1. Zr₂PdAl₃ (P6₃/mmc, no. 194), (10-10) slab, 9.2-Å-thick slab: r²SCAN work function 3.75 eV
2. AuInSTe (Cm, no. 8): r²SCAN computed E_gap 0.00 eV
3. In7P2As4Sb (R3m), neutral In vacancy (site 1 of 7), 42-atom cell, from the pure elements: SevenNet-l3i5 (machine-learned potential) energy of formation 2.68 eV
4. In₃Se₄ (Fd-3m, no. 227): rMS-RPBEl electronic density of states near the Fermi level (within about 0.4 eV) 0.328 states/eV per atom